Calculated properties

Within LAK ΔSCF on r2SCAN geometries, a Ga atom (with a share of the trapped electrons; neighbours O at 1.87, 1.90 and 1.91 Å; nearest metal In at 2.73 Å; 1.7 Å from the defect) at an O vacancy (charge 0; the missing O was bonded to 2 In, 1 Ga and 1 Zn; nearest metals In at 1.4 Å, Ga at 1.7 Å, Zn at 2.5 Å, In at 2.5 Å and In at 3.7 Å) in In-Ga-Zn oxide (amorphous, 3:1:1 metal atomic ratio) (remark: not checked against measurements; a learned potential made the glass) is found to have an EB(Ga 2p) − ⟨EB(Ga 2p, defect-free film)⟩ of -0.56 eV.

Within optB88-vdW//rev-vdW-DF2, the reaction WOCl4(g) + 5/2 Si2H6(g) → WSi2(s) + 2 SiCl2(g) + SiO(g) + 15/2 H2(g) (remark: this method missed its lab check, putting depositions too far uphill) is found to have an E_elec(products) − E_elec(reactants) of 1.18 eV, a free energy change of the reaction at 200 °C, 1 bar of each gas of -3.12 eV, a free energy change of the reaction at 300 °C, 1 bar of each gas of -3.92 eV and a free energy change of the reaction at 400 °C, 1 bar of each gas of -4.73 eV.

Within DFT (r2SCAN), an O atom (bonded to 4 In; 3.93 Å from the defect) at an O vacancy (charge +2; the missing O was bonded to 2 In and 2 Zn; nearest metals Zn at 2.3 Å, In at 2.5 Å, In at 2.7 Å, Zn at 3.1 Å and Zn at 3.2 Å) in amorphous In-Zn oxide (In:Zn = 1:1) (remark: such values missed their lab check; a learned potential made the glass) is found to have a C_Q(¹⁷O) of 1.44 MHz and an EFG tensor asymmetry of 0.79.

Within HSE06 on r2SCAN geometries, a Ga atom (neighbours O at 1.86, 1.87, 1.92 and 1.96 Å; nearest metal Ga at 2.87 Å; 2.26 Å from the defect) at an O vacancy (charge +2; the missing O was bonded to 1 In and 2 Ga; nearest metals Ga at 2.3 Å, In at 2.3 Å, Ga at 2.8 Å, Ga at 3.2 Å and Ga at 3.2 Å) in amorphous In-Ga-Zn oxide (In:Ga:Zn = 1:3:2) (remark: such values missed their lab check; a learned potential made the glass) is found to have a NQCC C_Q for Ga-71 of 58.3 MHz and an EFG tensor asymmetry of 0.08.

A Zn atom (bonded to 5 O; 3.77 Å from the defect) at interstitial H (charge +1; as a hydroxyl; nearest metals In at 2.5 Å, Ga at 2.7 Å, In at 2.7 Å, In at 2.9 Å and Ga at 2.9 Å) in amorphous In-Ga-Zn oxide (In:Ga:Zn = 2:1:2) was studied in DFT (r2SCAN) (remark: not checked against measurements; a learned potential made the glass; without the cell's charged background, about 0.2 eV higher per unit of positive charge; with the core hole its sign may differ), where its Zn 1s BE shift (initial state only) vs. mean Zn BE of the defect-free film equals 0.48 eV and its initial-state ΔBE(Zn 1s) vs. the same atom without the defect equals 0.22 eV.

the reaction CCHCHCO* → CCHCHC* + O* on Rh(111) precovered with 6.0 O per nm² (1.01 nm² cell) was studied in optB88-vdW//rev-vdW-DF2 (remark: the same calculation in rev-vdW-DF2 missed its lab check on clean surfaces' barriers; the layer rearranges into a higher form than its reference, and a lower one may exist), where its activation energy from the adsorbed reactant equals 2.25 eV, its reverse reaction barrier with respect to separately adsorbed products equals 1.59 eV and its transition-state energy relative to that on the clean surface, both referenced to the gas phase equals 1.42 eV.

Within r2SCAN+rVV10//rev-vdW-DF2, CH3CH(ads) → CH3C(ads) + H(ads) on the Mo(321) surface (remark: not checked against measurements) is found to have a reaction energy at infinite separation of the adsorbed species of -0.83 eV.

the oxidative addition reaction Ru(CO)4 + H2O → RuH(OH)(CO)4 in the gas phase was studied in PW6B95-D3(BJ)//ωB97X-D3(BJ) (remark: the same calculation in ωB97M-V missed its lab check on transition metals' reaction enthalpies), where its ΔrH(298 K) equals -13.8 kJ mol⁻¹.

The etch step (*O)2SiF2 + HCl(g) + H2O(g) → (*O)SiClF2 + *OH + H2O(g) (HCl breaking the Si-O back bond, with H2O as the proton's relay; once the site has reacted with 1 HF) on α-cristobalite SiO2(101) with 4.9 single silanols per nm² (1.63 nm² cell) was studied in r2SCAN+rVV10 (remark: the saddle covers only a later part of the step; the saddle covers only part of the step), where its lower limit of the imaginary vibrational frequency at the transition state equals 79 1/cm.

Within r2SCAN on HSE06 geometries, a nearest-neighbor Va_{C}–P_{C} pair in 4H-carborundum (P63mc) (4H polytype, charge 0, spin 1/2, on the hexagonal site of C and the quasi-cubic site of C, about Cs symmetry, nucleus: Si with 4 C at 1.88 to 1.90 Å, 3.11 Å from the atom with the most spin, mean of 2 alike) (remark: this charge is never the stable one; rough, as it's sensitive to the k-mesh; the isotropic part lacks core polarization) is found to have a Si-29 contact hyperfine constant of -11.1 MHz and an A_dip(²⁹Si) (A∥ = A_iso + 2A_dip) of -2.42 MHz.

Ru on In's site in InAl7N8 (Cm) (an ordered alloy) was studied in DD-RSH-CAM, where its maximum stable charge state equals 3 e and its minimum stable charge state equals -2 e.

Within DFT (r2SCAN), wurtzite AlN with Ca on 16.7% of the cation sites and Hf on 16.7% of the cation sites ((0001) film at +3% biaxial strain, one quasi-random Al32Ca8Hf8N48 cell) (remark: not checked against measurements) is found to have a basal-plane static dielectric constant at fixed strain of 10.33 and a low-frequency dielectric constant for E ∥ c, clamped cell of 13.50.

Within scalar-relativistic ωB97M-V, an isolated pair of neutral He and Rb atoms (lowest electronic state found, classical scattering by the repulsive part of the potential, by centre-of-mass energy) (remark: not checked against measurements) is found to have a momentum-transport cross section for collisions at 100 eV of 1.69 Å², a momentum-transport cross section for collisions at 300 eV of 0.793 Å², a momentum-transport cross section for collisions at 1000 eV of 0.288 Å² and a momentum-transport cross section for collisions at 3000 eV of 0.0998 Å².

scission of surface-bound CC(O)O into surface-bound CO2 and a carbon adatom on Ir(211) was studied in RPBE//rev-vdW-DF2 (remark: not checked against measurements), where its reaction energy at infinite separation of the adsorbed species equals -0.29 eV.

Within ωB97M-V//PBE0-D3(BJ), the gas-phase reaction TaCl4(NiPr2) → TaHCl4 + iPrN=CMe2 (remark: not checked against measurements) is found to have a ΔH_rxn at 298 K of 183.3 kJ mol⁻¹, a Gibbs free energy change of the reaction at 298 K and 1 bar of 125 kJ mol⁻¹, a Gibbs free energy change of the reaction at 500 K and 1 bar of 84 kJ mol⁻¹ and a Gibbs free energy change of the reaction at 700 K and 1 bar of 43 kJ mol⁻¹.

H2O2 adsorbed on the clean m-HfO2(-111) surface (coverage 0.76 per nm², reacted: split into O2H (on Hf) and H (on O), 1 O-H bond opened) was studied in r2SCAN+rVV10 (remark: other products may be lower), where its reactive adsorption energy from the gas (negative if exothermic) equals -2.32 eV.